Formula	Method	Remark	Mass density of the insulator [g/cm^3]	High-frequency dielectric constant of the insulator
Si covered by NdScO3	DFT-r2SCAN	a learned potential made the glass; this method failed its lab check	5.392	4.164
amorphous Pr0.6Ge0.4O1.7 on GaN	DFT-r2SCAN	a learned potential made the glass	5.655	3.613
amorphous P0.8Mg0.2O2.2 on monolayer MoS2	DFT-r2SCAN	a learned potential made the glass; this method failed its lab check	2.020	2.019
GaN covered by Lu0.7Hf0.3O1.2N0.3	DFT-r2SCAN	a learned potential made the glass	9.498	4.318
amorphous AlGaO3 on InGaAs2	DFT-r2SCAN	a learned potential made the glass; this method failed its lab check	3.887	2.937
GaN covered by SnSrO3	DFT-r2SCAN	a learned potential made the glass	5.142	3.417
amorphous B0.9Ti0.1O1.55 on 4H-SiC	DFT-r2SCAN	a learned potential made the glass	1.670	2.120
4H-SiC covered by Mg0.7Y0.3O0.84N0.21	DFT-r2SCAN	a learned potential made the glass	3.707	3.744
GaN covered by B0.7Sc0.3O0.91N0.39	DFT-r2SCAN	a learned potential made the glass	2.349	3.078
GaN covered by Si0.7Al0.3N1.23	DFT-r2SCAN	a learned potential made the glass	2.807	3.954
GaN covered by Hf0.7Al0.3O1.85	DFT-r2SCAN	a learned potential made the glass	7.587	3.760
Ga2AsP covered by La0.9Sc0.1O1.5	DFT-r2SCAN	a learned potential made the glass; this method failed its lab check	5.785	4.140
4H-SiC covered by Zr0.7Tm0.3O1.85	DFT-r2SCAN	a learned potential made the glass	6.336	4.289
ML MoTe2 covered by LaO1.09N0.27	DFT-r2SCAN	a learned potential made the glass; this method failed its lab check	5.848	4.735
GaN covered by Sr0.6Si0.4O1.4	DFT-r2SCAN	a learned potential made the glass	3.688	2.688
amorphous Ti0.6Y0.4O1.8 on SiGe	DFT-r2SCAN	a learned potential made the glass; this method failed its lab check	4.267	4.415
GaN covered by Sn0.8Ga0.2O1.9	DFT-r2SCAN	a learned potential made the glass	5.925	3.996
GaN covered by Ta0.8Ti0.2O2.4	DFT-r2SCAN	a learned potential made the glass	6.134	3.994
Si covered by Y0.6Al0.4O0.91N0.39	DFT-r2SCAN	a learned potential made the glass; this method failed its lab check	4.346	4.072
GaN covered by Mg0.6Al0.4O1.2	DFT-r2SCAN	a learned potential made the glass	2.823	2.707
amorphous Y0.8Al0.2O1.5 on 4H-SiC	DFT-r2SCAN	a learned potential made the glass	4.629	3.567
4H-SiC covered by Si0.6Lu0.4O1.8	DFT-r2SCAN	a learned potential made the glass	4.801	2.658